Computed values

Q: What does harmonic transition-state theory on rev-vdW-DF2 give for the elementary step SiH₄(ads) + Cl(ads) → SiH₃(ads) + HCl(ads) on the Si-terminated (111) surface of CoSi₂ (remark: this method missed its lab check on barriers; only an estimate, as no saddle converged)?
A: The log10 of the reverse reaction rate per site in s⁻¹ at unit coverages and 300 °C is 8.5.

Q: What does harmonic transition-state theory on RPBE//rev-vdW-DF2 give for C2(ads) → 2 C(ads) on NiSi(111) (Ni/Si termination) (remark: the surface itself rearranges)?
A: The log10 of the reverse reaction rate per site in s⁻¹ at unit coverages and 300 °C is -1.2.

Q: What does harmonic transition-state theory on rev-vdW-DF2 give for the surface reaction RuF₅(ads) + BH₂(ads) → RuF₄(ads) + BH₂F(ads) on Ru(0001) (remark: this method missed its lab check on barriers; a bond is so stretched that an adsorbate may be little more than its pieces; further bonds break past the saddle)?
A: The log10 of the reverse reaction rate per site in s⁻¹ at unit coverages and 300 °C is -3.9.

Q: What does harmonic transition-state theory on r2SCAN+rVV10//rev-vdW-DF2 give for the dissociation of adsorbed HCHO into adsorbed CH₂ and adsorbed O on the Si-terminated (021) surface of C49-TiSi₂ (indexed with a < c < b) (remark: the same calculation in rev-vdW-DF2 missed its lab check on barriers)?
A: The log10 of the reverse reaction rate per site in s⁻¹ at unit coverages and 300 °C is -3.4 and the reactive sticking coefficient at 300 °C (log10) is 0.0.

Task: estimate the harmonic transition-state theory on rev-vdW-DF2 result for the formation of cyclo[CH(SiH₂)CHCHCHCH]* and H* from cyclo[CH(SiH₃)CHCHCHCH]* on the Si termination of tetragonal MoSi₂(112) (remark: this method missed its lab check on barriers; the surface itself rearranges).
Answer: log10 of the reverse reaction rate per site in s⁻¹ at unit coverages and 300 °C -3.3

Q: What does harmonic transition-state theory on rev-vdW-DF2 give for the reaction CH3OH* → CH3O* + H* on Mo(110) precovered with 10.7 F per nm² (1.12 nm² cell) (remark: this method missed its lab check on clean surfaces' barriers; the layer has a lower arrangement that the search missed; the barrier may be too high, as the path starts above the reactants' lowest state; counts from the reactant's rearranged layer; the top may be too high, as its layer is in a higher form than the reactant's)?
A: The log10 of the reverse reaction rate per site in s⁻¹ at unit coverages and 300 °C is -2.9.

Q: What does harmonic transition-state theory on optB88-vdW//rev-vdW-DF2 give for the surface reaction TiCl₄* + AlH₃* → AlH₃Cl* + TiCl₃* on the Al-terminated γ-TiAl(110) surface (remark: the same calculation in rev-vdW-DF2 missed its lab check on barriers; a bond is so stretched that an adsorbate may be little more than its pieces)?
A: The log10 of the reverse reaction rate per site in s⁻¹ at unit coverages and 300 °C is 7.1.

Q: What does harmonic transition-state theory on rev-vdW-DF2 give for the elementary step Mo(NH₃)(OH)* → Mo(NH₂)(OH)* + H* on β-Mo₂N(001) (Mo/N termination) (remark: this method missed its lab check on barriers; the program warned about an electronic state)?
A: The log10 of the reverse reaction rate per site in s⁻¹ at unit coverages and 300 °C is -2.3.

Task: estimate the harmonic transition-state theory on r2SCAN+rVV10//rev-vdW-DF2 result for Si₂* → 2 Si* on Rh(211) (remark: the same calculation in rev-vdW-DF2 missed its lab check on barriers; the barrier may be too low, as DFT didn't follow the whole path; the slab's lower magnetic state isn't used).
Answer: log10 of the reverse reaction rate per site in s⁻¹ at unit coverages and 300 °C 4.5

Q: What does harmonic transition-state theory on RPBE//rev-vdW-DF2 give for the reaction NH2* + O* → NH* + OH* on Ni-terminated δ-Ni2Si(100) (axes b < a < c)?
A: The log10 of the reverse reaction rate per site in s⁻¹ at unit coverages and 300 °C is 10.5.

Task: estimate the harmonic transition-state theory on RPBE//rev-vdW-DF2 result for Nb(CO)₂(a) → Nb(CO)(a) + CO(a) at the Si-terminated NbSi₂(10-12) surface (remark: the surface itself rearranges; the barrier may be too low, as DFT didn't follow the whole path).
Answer: log10 of the reverse reaction rate per site in s⁻¹ at unit coverages and 300 °C 9.9

Task: estimate the harmonic transition-state theory on RPBE//rev-vdW-DF2 result for the reaction SiH3OCH(CH2N(CH3)2)(CH3)* → SiH2OCH(CH2N(CH3)2)(CH3)* + H* on Cu(111) (remark: it probably has a faster way to split; DFT didn't follow the whole path).
Answer: log10 of the reverse reaction rate per site in s⁻¹ at unit coverages and 300 °C 9.1 and reactive sticking coefficient at 300 °C (log10) -12.8

Q: What does harmonic transition-state theory on r2SCAN+rVV10//rev-vdW-DF2 give for the dissociation of adsorbed AlHI₂ into adsorbed AlI₂ and H on the Al/Co-terminated CoAl(110) surface (remark: the same calculation in rev-vdW-DF2 missed its lab check on barriers; a bond is so stretched that an adsorbate may be little more than its pieces; only an estimate, as no saddle converged; the slab's lower magnetic state isn't used)?
A: The log10 of the reverse reaction rate per site in s⁻¹ at unit coverages and 300 °C is 4.0.

Q: What does harmonic transition-state theory on r2SCAN+rVV10//rev-vdW-DF2 give for cleavage of hydrogen from surface-bound CH₂C, with CHC and H both staying adsorbed, on tetragonal WSi₂(112) terminated by silicon (remark: the same calculation in rev-vdW-DF2 missed its lab check on barriers)?
A: The log10 of the reverse reaction rate per site in s⁻¹ at unit coverages and 300 °C is 1.1.

Q: What does harmonic transition-state theory on RPBE//rev-vdW-DF2 give for the reaction SiH3OC(CH3)(CHC(CH3)(O))* → acac* + SiH3* on Ni(111) (acac: acetylacetonate) (remark: the path may rise further; it probably has a faster way to split; only an estimate, as no saddle converged)?
A: The log10 of the reverse reaction rate per site in s⁻¹ at unit coverages and 300 °C is 5.0 and the reactive sticking coefficient at 300 °C (log10) is -11.7.

Task: estimate the harmonic transition-state theory on rev-vdW-DF2 result for *Al(CH₃)₂ + *TiBr₄ → *Al(CH₃)₂Br + *TiBr₃ on Al-terminated Al₃Ti(110) (remark: this method missed its lab check on barriers; an adsorbate has partly split; the program warned about an electronic state; further bonds break past the saddle).
Answer: log10 of the reverse reaction rate per site in s⁻¹ at unit coverages and 300 °C 10.8

Q: What does harmonic transition-state theory on optB88-vdW//rev-vdW-DF2 give for CHNH₂* ⟶ CNH₂* + H* at the Si-terminated (011) facet of PtSi (lattice constants b < a < c) (remark: the same calculation in rev-vdW-DF2 missed its lab check on barriers; the surface itself rearranges)?
A: The log10 of the reverse reaction rate per site in s⁻¹ at unit coverages and 300 °C is 2.0.

Task: estimate the harmonic transition-state theory on optB88-vdW//rev-vdW-DF2 result for the reaction AlH(hfac)* → Al(hfac)* + H* on Ir(111) (hfac: hexafluoroacetylacetonate) (remark: the same calculation in rev-vdW-DF2 missed its lab check on barriers; the barrier may be far too high, as the path may not begin at the reactant's lowest pose).
Answer: log10 of the reverse reaction rate per site in s⁻¹ at unit coverages and 300 °C 8.8

Q: What does harmonic transition-state theory on optB88-vdW//rev-vdW-DF2 give for the elementary step CH₃CCH₂* + * → CH₂CCH₂* + H* on Co(0001) (remark: the same calculation in rev-vdW-DF2 missed its lab check on barriers; the program warned about an electronic state)?
A: The log10 of the reverse reaction rate per site in s⁻¹ at unit coverages and 300 °C is 8.6.

Task: estimate the harmonic transition-state theory on r2SCAN+rVV10//rev-vdW-DF2 result for the reaction Ta(CO)2* → Ta(CO)* + CO* on Si-terminated TaSi2(10-12) (remark: the same calculation in rev-vdW-DF2 missed its lab check on barriers; the surface itself rearranges; the barrier may be too low, as DFT didn't follow the whole path).
Answer: log10 of the reverse reaction rate per site in s⁻¹ at unit coverages and 300 °C 6.2

Task: estimate the harmonic transition-state theory on optB88-vdW//rev-vdW-DF2 result for the reaction HCl* → Cl* + H* on Co/Si-terminated CoSi(100) precovered with 8.5 Cl per nm² (1.17 nm² surface supercell) (remark: the same calculation in rev-vdW-DF2 missed its lab check on clean surfaces' barriers; the surface itself rearranges; the layer rearranges into a higher form than its reference, and a lower one may exist).
Answer: log10 of the reverse reaction rate per site in s⁻¹ at unit coverages and 300 °C 10.4

Q: What does harmonic transition-state theory on optB88-vdW//rev-vdW-DF2 give for the conversion of adsorbed Al(C₂H₅)₃ and adsorbed CuCl into adsorbed Al(C₂H₅)₃Cl and adsorbed Cu on Al-terminated θ-CuAl₂(001) (remark: the same calculation in rev-vdW-DF2 missed its lab check on barriers; the surface itself rearranges; further bonds break past the saddle)?
A: The log10 of the reverse reaction rate per site in s⁻¹ at unit coverages and 300 °C is 7.5.

Task: estimate the harmonic transition-state theory on RPBE//rev-vdW-DF2 result for the dissociation of adsorbed AlFI into adsorbed AlI and F on the Al/Rh-terminated RhAl(110) surface.
Answer: log10 of the reverse reaction rate per site in s⁻¹ at unit coverages and 300 °C 10.4

Q: What does harmonic transition-state theory on RPBE//rev-vdW-DF2 give for the reaction HCl* → Cl* + H* on Al/Sc-terminated Al3Sc(111) precovered with 8.6 Cl per nm² (1.16 nm² cell)?
A: The log10 of the reverse reaction rate per site in s⁻¹ at unit coverages and 300 °C is 0.9 and the log₁₀ of the reaction probability per gas-surface collision at 300 °C, without blocking by the layer is -9.7.

Task: estimate the harmonic transition-state theory on RPBE//rev-vdW-DF2 result for Ti(NH₃)Cl₃(a) → TiCl₃(a) + NH₃(a), TiN(100), N/Ti termination (remark: a lower minimum than the products' lies just after the saddle).
Answer: log10 of the reverse reaction rate per site in s⁻¹ at unit coverages and 300 °C 10.3

Task: estimate the harmonic transition-state theory on r2SCAN+rVV10//rev-vdW-DF2 result for Ta(CH₃CH(CH₂)CH₃)F₄* + H* → TaF₄* + CH₃CH(CH₃)CH₃* on the Al-terminated Al₃Ta(110) surface (remark: the same calculation in rev-vdW-DF2 missed its lab check on barriers).
Answer: log10 of the reverse reaction rate per site in s⁻¹ at unit coverages and 300 °C 3.4

Task: estimate the harmonic transition-state theory on optB88-vdW//rev-vdW-DF2 result for the elementary step AlH(N(CH₃)₃)* → Al(N(CH₃)₃)* + H* over Pt(111) (remark: the same calculation in rev-vdW-DF2 missed its lab check on barriers; the saddle is mainly another motion than the bond's breaking).
Answer: log10 of the reverse reaction rate per site in s⁻¹ at unit coverages and 300 °C 6.6

Q: What does harmonic transition-state theory on r2SCAN+rVV10//rev-vdW-DF2 give for the elementary step WOBr₄* + * → WOBr₃* + Br* on W(110) (remark: the same calculation in rev-vdW-DF2 missed its lab check on barriers; a bond is so stretched that an adsorbate may be little more than its pieces; no saddle, as the path falls straight to the products; a reactant or product has no intact minimum)?
A: The log10 of the reverse reaction rate per site in s⁻¹ at unit coverages and 300 °C is 1.8.

Task: estimate the harmonic transition-state theory on RPBE//rev-vdW-DF2 result for the reaction Ti(N(CH3)2)3(Cp)* → Ti(CH3NCH2)(N(CH3)2)2(Cp)* + H* on Si-terminated TiSi(210) (axes b < c < a).
Answer: log10 of the reverse reaction rate per site in s⁻¹ at unit coverages and 300 °C 8.6 and reactive sticking coefficient at 300 °C (log10) -21.8

Task: estimate the harmonic transition-state theory on RPBE//rev-vdW-DF2 result for the SiH₃CH₃* → CH₃* + SiH₃* reaction on silicon-terminated IrSi(011) (axes b < a < c) (remark: it probably has a faster way to split; further bonds break past the saddle).
Answer: log10 of the reverse reaction rate per site in s⁻¹ at unit coverages and 300 °C -13.1 and reactive sticking coefficient at 300 °C (log10) -19.6